DFT results

At the r²SCAN level, O on P's site next to O on P's site in zinc-blende InP (F-43m) (charge +2, C2v symmetry, local vibrational mode: the 6th highest of 6, shared by the defect's O and O, in a phonon gap) (remark: the structure may be metastable in r2SCAN) shows a share of the mode's kinetic energy (on an In 2.22 Å from the defect's O, the 4th highest in share of 4 such) of 0.03 and an angle of the motion from a ⟨111⟩ direction (for the other of the defect's two O) of 3 degrees.